First-principles data

GaHf2N (Cm, monoclinic) was studied in r²SCAN, where its density of states within about 0.4 eV of the Fermi energy equals 0.323 states/eV per atom.